Simulation summary

rev-vdW-DF2 gives substitutional Ni on one Al site 2.9 Å below the Al-terminated NiAl(100) surface (remark: this method missed its lab check on pure metals; the clean slab may be magnetic) a formation energy of substitutional Ni with respect to elemental solid Al and ferromagnetic bulk Ni of 0.76 eV.
r2SCAN molecular dynamics predicts that the recoil ejection of O from the surface of bare bixbyite Y2O3(111) (PKA: O with 4 O–Y bonds to the surface, depth from topmost atom: 1.36 Å, direction: outward normal, cell: 1.94 nm², temperature: 0 K) (remark: not checked against measurements; from the kinematics of one elastic head-on hit from behind, so not a sputtering threshold) has a kinematic minimum of the He ion energy for producing the threshold recoil of 16.7 eV, a kinematic minimum of the Ne ion energy for producing the threshold recoil of 10.8 eV, a kinematic minimum of the Ar ion energy for producing the threshold recoil of 13.1 eV, a kinematic minimum of the Kr ion energy for producing the threshold recoil of 19.9 eV, a kinematic minimum of the Xe ion energy for producing the threshold recoil of 27.6 eV and a threshold electron energy for knock-on ejection of 72.8 keV.
r2SCAN on r2SCAN+rVV10 geometries predicts that an N atom (in C2H7NOSb; bonded to 2 C and Sb; accepting an H bond from O) of the adsorbed product of the step O-Sb(NMe2)2* + H2O → O-Sb(NMe2)(OH)* + HNMe2 (earlier: Sb(NMe2)3 binds at O-H and loses NMe2 as HNMe2) on α-cristobalite SiO2(101) with 4.9 single silanols per nm² (coverage 0.61 per nm²) (remark: the product may have lower forms; less sure, as electrons probably drifted into a level that the hole pulls down) has an atoms-in-molecules (AIM) charge on N with the core vacancy present and its charge counted of -1.19 e and a gain in QTAIM electron population of the adsorbate due to the core hole (exaggerates the charge transfer) of 0.15.
harmonic transition-state theory on r2SCAN+rVV10//rev-vdW-DF2 predicts that the reaction CH3N* → CH2N* + H* on Al/Cu-terminated η2-CuAl(001) (axes b < c < a) (remark: the same calculation in rev-vdW-DF2 missed its lab check on barriers) has a log10 of the forward rate coefficient in s⁻¹ at 200 °C of 9.5, a log10 of the forward rate coefficient in s⁻¹ at 300 °C of 10.0, a log10 of the forward rate coefficient in s⁻¹ at 400 °C of 10.4 and a log10(k_rev/s⁻¹) at 300 °C, per site at unit coverages of 11.1.
optB88-vdW//rev-vdW-DF2 predicts that the reaction Si3H8* → SiH3SiH2* + SiH3* on Ru/Si-terminated CsCl-type RuSi(110) precovered with 2.1 tmm per nm² (0.97 nm² cell, tmm: trimethylenemethane) (remark: the same calculation in rev-vdW-DF2 missed its lab check on clean surfaces' barriers; an adsorbate has partly split; it may split as it lands; the barrier may be far too high, as the path may not begin at the reactant's lowest pose; the layer rearranges into a higher form than its reference, and a lower one may exist) has a forward activation barrier from the adsorbed reactant of 1.81 eV.
DFT-r2SCAN predicts that an N vacancy decorated with 2 H atoms in the interfacial region of Si3N4 on the polar faces of GaN (Ga-face GaN(0001)/Si3N4, interface no. 1, 1.4 Å on the GaN side) (remark: one site in one model; its depth differs with its charge; not checked against measurements) has a total detachment energy of 2 H to free atoms at unchanged charge state +1 of 4.44 eV, a total detachment energy of 2 H to free atoms at unchanged charge state 0 of 3.91 eV and an E_bind (positive = bound) referenced to 2 H atoms in vacuum, EF = EC of GaN of 4.44 eV.
r2SCAN+rVV10 predicts that CF4 adsorbed on fluorinated rutile TiO2(110), with 5.2 terminal F and 5.2 bridging F per nm² (coverage 0.87 per nm², intact) (remark: the surface is metastable, as it has a lower form) has an adsorbate net charge from Bader analysis of 0.00 e and a vacuum level shift upon adsorption of -0.05 eV.
RPBE gives substitutional W on Si sites at the WSi2(110)/TaN(0001) interface (tetragonal WSi2, Ta-terminated WC-type TaN) (single antisite per 0.71 nm², domain-matched 4:9 in surface cells, rotated 0.2°, residual strain of 3.1% and 2.3% in the TaN) (remark: the same calculation in r2SCAN missed its lab check; an idealized interface, with no sites tried inside the TaN; the conductor would break within itself first) a ΔW_sep per antisite (Rice–Wang), antisite on the TaN fracture surface, negative if embrittling of 1.63 eV.
PBEsol ΔSCF on r2SCAN+rVV10 geometries predicts that a C atom (bonded to 2 H, C and S) of intact adsorbed EtSH on a-Ta2O5 functionalized with OH at 4.7 groups/nm² (at a coverage of 0.79/nm²) (remark: its lab check passed, but had no case like this; one small patch, and a learned potential made the glass; the surface is metastable, as it has a lower form) has a C 1s core-level binding energy (CLBE, from the surface's pre-adsorption vacuum level, aligned to one measured peak) of 290.44 eV.
DFT-r2SCAN gives an N vacancy plus Cl close to the interface between Al2O3 and the (0001) face of Al0.25Ga0.75N (Ga-face Al0.25Ga0.75N(0001)/Al2O3, interface no. 1, 1.5 Å on the Al0.25Ga0.75N side) (remark: one site in one model; the defect moves or rebonds away from this site; not checked against measurements) a passivation reaction energy Er (products minus reactants) using Cl2 molecules as the reference, with the Fermi level halfway between the Al0.25Ga0.75N band edges of -0.64 eV and a passivation reaction energy (negative if exothermic) from HCl, releasing 1/2 H2, Fermi level at mid-gap of Al0.25Ga0.75N of 0.33 eV.
DLPNO-CCSD(T)/CBS//B3LYP-D4 plus ωB97M-V/SMD solvation with no outer waters predicts that the complexation reaction [As(C2H3O2)(OH)2] + C2H4O2 ⇌ [As(C2H3O2)2(OH)] + H2O in aqueous medium (ligand, in any protonation state: acetate) (remark: not checked against measurements, and ωB97M-V/SMD's mean absolute error on binding constants is 9.3 log units) has a log K value for the reaction at 25 °C of -3.2.
r2SCAN with a full core hole gives an O atom (neighbours Zn at 1.91 Å (which has 4 O), In at 2.09 Å (5 O), In at 2.16 Å (6 O), Ga at 2.31 Å (4 O); 2.34 Å from the defect) at an O vacancy (charge 0; the missing O was bonded to 1 In, 1 Ga and 2 Zn; nearest metals In at 1.5 Å, Ga at 1.8 Å, Zn at 1.8 Å, Zn at 2.8 Å and Ga at 3.7 Å) in amorphous In-Ga-Zn oxide (In:Ga:Zn = 2:1:1) (1 eV broadening, energy scale calibrated to ZnO's measured peak) (remark: not checked against measurements; a learned potential made the glass) a cross section at the 1st of 3 maxima in the O K-edge NEXAFS spectrum of 0.99 Mb, an O K-edge XAS peak cross-section (peak 2 of 3) of 0.98 Mb and a peak absorption cross section σ_peak at the oxygen K edge (3rd peak out of 3) of 0.62 Mb.
r2SCAN molecular dynamics gives a recoiling O atom in InGaZnO4 (layered, Ga/Zn-ordered structure, axes b < a < c, bonded to 3 In and 1 Zn, 182-atom cell at 0 K, kicked along [0.04 1 0.49], 31° from pointing at a bonded neighbour, on a line that passes 1.1 Å from the O atom 2.6 Å ahead, one trajectory after a recoil of 20.6 eV) (remark: may be off, as a trajectory didn't conserve energy well) an E_kin of the PKA at 28.57 fs of 4.92 eV, an E_kin of the PKA at 42.39 fs of 2.23 eV, an E_kin of the PKA at 64.94 fs of 0.45 eV, an E_kin of the PKA at 94.82 fs of 0.11 eV, an E_kin of the PKA at 139.4 fs of 0.39 eV and an E_kin of the PKA at 210.13 fs of 0.25 eV.
DFT-r2SCAN predicts that fluorine interstitial migration in ditantalum carbide (Ta2C) (space group #164) ((001) in-plane diffusion, highest-lying saddle configuration, fluorine neighboured by 3 Ta and 1 C) has a ħω of F (softer of two modes perpendicular to the path, fixed host) of 63 meV and a higher F vibrational frequency ħω normal to the jump path in a rigid host lattice of 75 meV.
harmonic transition-state theory on rev-vdW-DF2 gives Mo(PF3)6* → Mo(PF3)5* + PF3* on CO-precovered Mo(110) (8.0 CO/nm²) (supercell area of 1.75 nm²) (remark: this method missed its lab check on clean surfaces' barriers; may be too fast, as any rise to the separated fragments isn't counted) a log10 of the forward rate coefficient in s⁻¹ at 200 °C of -1.9, a log10 of the forward rate coefficient in s⁻¹ at 300 °C of 0.8, a log10 of the forward rate coefficient in s⁻¹ at 400 °C of 2.7 and a log10 of the reactive sticking coefficient at 300 °C, neglecting site blocking by the layer of -12.9.
PBEsol ΔSCF on r2SCAN+rVV10 geometries gives a C atom (in C5H4; bonded to 2 C, and to 2 W of the surface) of the adsorbed product of the step C5H5* → C5H4* + H* (earlier: Cp is adsorbed alone) on bare W(110) surface (at a coverage of 0.88/nm²) (remark: not checked against measurements; the product may have lower forms) a core-level C 1s binding-energy shift (relative to C bonded to H and 2 C in gaseous CpH, C-C 1.35 to 1.46 Å, after adding the adsorbate-free surface's work function) of -1.27 eV.
CCSD(T)//ωB97X-D3(BJ) predicts that the gas-phase ion-pair formation e⁻ + MnCpF → MnF⁺ + Cp⁻ + e⁻ (remark: not checked against measurements) has a thermochemical threshold at 0 K of 9.63 eV.
PW6B95-D3(BJ)//ωB97X-D3(BJ) predicts that an intermediate of the gas-phase reaction Hf(CH3O)3Cp + SiH(OSiH3)3 → HfH(CH3O)2Cp + Si(OCH3)(OSiH3)3 (singlet, with both the old and the new bonds; second reactant: a molecular model of a hydride; surface modeled: silica) (remark: not checked against measurements) has an enthalpy relative to the separated reactants at 298 K of -21.4 kJ mol⁻¹.
HSE06 ΔSCF on r2SCAN+rVV10 geometries gives an F atom (in F4Mo; bonded to Mo, and to 2 Hf of the surface) of reacted MoF6 (split into F4Mo (on Hf and O) and 2 × F (on Hf)) on clean monoclinic HfO2(001) slab (at a coverage of 0.95/nm²) (remark: its lab check passed, but had no case like this; the surface is metastable, as it has a lower form; other products may be lower) a F 1s core-level binding energy (CLBE, from the surface's pre-adsorption vacuum level, aligned to one measured peak) of 691.55 eV.
optB88-vdW on rev-vdW-DF2 geometries predicts that an ordered monolayer of the phosphonic acid C2H7O3P (R-PO(OH)2 → RPO3H* + ½ H2, R = ethyl) on clean silver (111) surface (remark: not checked against measurements; a small difference, which magnifies errors) has an energy change per molecule added on taking the packing density from 3.47 to 3.97 per nm² (negative if energy is released) of -1.9 eV and an energy change per molecule added on taking the packing density from 3.97 to 4.63 per nm² (negative if energy is released) of -0.8 eV.
HSE06 on r2SCAN geometries gives InAlP2 (space group P-4m2) in which Be replaces 6.25% of the Al atoms (6.8×10²⁰ cm⁻³) (ordered alloy, neutral dopants in a periodic supercell, undoped r2SCAN lattice parameters, without SOC) (remark: this method missed its lab check) a theoretical bandgap shift of the undoped host with the same number of holes and a uniform compensating background of -0.005 eV, a hole effective mass from the plasma frequency (undoped host in jellium, same p) of 0.621 m₀ and an unscreened plasmon energy of the undoped host at matched hole density in a homogeneous neutralizing background of 1.23 eV.
LAK on r2SCAN geometries gives an O atom (bonded to 3 Ga; 4.00 Å from the defect) at an O vacancy (charge 0; the missing O was bonded to 2 In and 2 Ga; nearest metals Ga at 1.0 Å, Ga at 2.2 Å, In at 2.2 Å, In at 2.8 Å and Ga at 3.2 Å) in a-In-Ga-O (cation ratio In:Ga = 1:5) (remark: such values missed their lab check; a learned potential made the glass) a ¹⁷O quadrupole coupling constant (C_Q) of 6.09 MHz.
rev-vdW-DF2 on r2SCAN+rVV10 geometries gives the reaction Si-Si + HBr → Si-Br + H-Si of one molecule with one Si-Si bond in silicon (amorphous, hydrogenated, 10 at.% H, cell formula H12Si108) (single site chosen for low TS energy: bond length 2.33 Å, attacked Si bound to 4 Si, leaving Si bound to 4 Si at 89°, 111° and 134° to the reacting bond) (remark: not checked against measurements; a learned potential made the glass; some cells of the glass have a lower form) a relative energy ΔE of the reactant complex (free gas + empty glass = 0) of -0.48 eV.
r2SCAN with half a core hole gives an O atom (of a hydroxyl; neighbours Ga at 2.08 Å (which has 5 O), Ga at 2.13 Å (5 O), In at 2.20 Å (6 O); H at 1.000 Å; 1.0 Å from the defect) at interstitial H (charge +1; as a hydroxyl; nearest metals In at 2.5 Å, In at 2.5 Å, In at 2.7 Å, Ga at 2.7 Å and Ga at 2.7 Å) in a-In-Ga-O (cation ratio In:Ga = 1:2) (broadened by 1 eV, energy scale aligned to the experimental peak of ZnO) (remark: not checked against measurements; a learned potential made the glass) a cross section at the 1st of 2 maxima in the O K-edge NEXAFS spectrum of 0.83 Mb and an O K-edge XAS peak cross-section (peak 2 of 2) of 1.78 Mb.
r2SCAN+rVV10 predicts that the reaction Zr(CF3COO)2* + F* + CF3COOH(g) → Zr(CF3COO)3* + HF(g) at the added Zr atom (originally bonded to 6 F) on β-ZrF4(100) with one ZrF4 adunit (1.54 nm² supercell) (remark: not checked against measurements) has a ligand uptake energy (negative = exothermic) of -0.03 eV.
DFT-HSE06 gives W_Te point defect in suspended monolayer 2H-MoTe2 (remark: such sites, shapes and spins missed their lab check) a net magnetic moment from spin at q = 0 of 0.0 μB, a d(W–Mo) to the nearest neighbour at q = 0 of 2.44 Å, a W Bader charge, charge state 0 of 0.37 e, a net magnetic moment from spin at q = -1 of 1 μB, a d(W–Mo) to the nearest neighbour at q = -1 of 2.44 Å and a W Bader charge, charge state -1 of 0.30 e.
r2SCAN molecular dynamics predicts that the recoil ejection of GeCl2 from the surface of clean Ge(100)-p(2×2) buckled-dimer surface after addition of 12.5 Cl atoms per nm² (3.313 eV center-of-mass recoil of GeCl2 along the outward normal, with its Ge atom 1.46 Å below the highest atom and 2 Ge-Ge bonds to the substrate, cell area 1.28 nm², T = 0 K, one trajectory) has a magnetisation integrated within the GeCl2 group's atomic spheres at t = 24.79 fs of 0.00 μB, a magnetisation integrated within the GeCl2 group's atomic spheres at t = 56.02 fs of 0.00 μB, a magnetisation integrated within the GeCl2 group's atomic spheres at t = 96.21 fs of 0.00 μB, a magnetisation integrated within the GeCl2 group's atomic spheres at t = 149.79 fs of 0.16 μB, a magnetisation integrated within the GeCl2 group's atomic spheres at t = 216.77 fs of 0.10 μB and a magnetisation integrated within the GeCl2 group's atomic spheres at t = 297.15 fs of 0.08 μB.
r2SCAN with HSE06 band edges predicts that a cadmium substitutional on yttrium (Cd_Y) in trigonal yttrium oxide fluoride (dopant-favourable growth limit, (Δμ_Cd, Δμ_Y) = (-1.42, -8.27) eV with respect to the elements) (remark: an unsure finite-size correction; not checked against measurements) has a ΔEf(q = -4) with the Fermi energy at the VBM of 22.25 eV.
RPBE ΔSCF on r2SCAN+rVV10 geometries predicts that an N atom (in H3N2; bonded to 2 H and N, and to Cu of the surface) of the adsorbed product of the step N2H4 → NHNH2* + H* (N2H4 dissociates at a bond to H) on bare Cu(111) surface (at a coverage of 1.14/nm²) (remark: the product may have lower forms) has a N 1s core-level binding energy (CLBE, Fermi-level reference, aligned to one measured peak) of 400.23 eV.
a mean-field microkinetic model on rev-vdW-DF2 (worse than guessing on published processes) predicts that a thermal ALD recipe for Rh on Rh(100) that doses dicarbonyl(cyclopentadienyl)rhodium(I), O2 and H2 in that order (doses: 10 Pa for 2 s then 100 Pa for 10 s then 100 Pa for 10 s, with 5 s purges) (remark: this model missed its lab check; the precursor already loosens a ligand as it lands; the model has no sink for the precursor's carbon, so any that stays limits growth; saturation is unsure, as dense layers rebuild the surface; self-limited growth) has a net Rh GPC at 100 °C of 0.50 atoms/nm², a net Rh GPC at 200 °C of 6.2 atoms/nm², a net Rh GPC at 300 °C of 4.2 atoms/nm² and a net Rh GPC at 400 °C of 3.3 atoms/nm².
BEEF-vdW on rescaled rev-vdW-DF2 geometries gives Sc in place of one Rh atom 3.3 Å below the Si-terminated MnP-type RhSi(011) surface (axes b < a < c) (remark: the same calculation in rev-vdW-DF2 missed its lab check on pure metals) a formation energy of substitutional Sc on the Rh site (referenced to the elemental solids) of 0.87 eV.
HISS gives a copper substitutional on lanthanum (Cu_La) in A-lanthanum sesquioxide (total spin moment of 0 μB in the 0 charge state and 1 μB in the -1 charge state) (remark: it has rearranged away from the named sites) a configuration coordinate displacement ΔQ for the 0/-1 transition of 2.56 amu^½ Å and a largest single-atom relaxation between charge states 0 and -1 of 0.29 Å.